Simulation summary

Stillinger-Weber (force field) gives Zn$_4$HgS$_3$Se$_2$ in Imm2, no. 44 a frequency of the lowest Γ-point optical mode (negative values denote imaginary frequencies) of 46.66 cm⁻¹.
SevenNet-0 (machine-learned potential) gives CrV2ZnN in P4/mmm a frequency of the lowest Γ-point optical mode (negative values denote imaginary frequencies) of 82.88 cm⁻¹.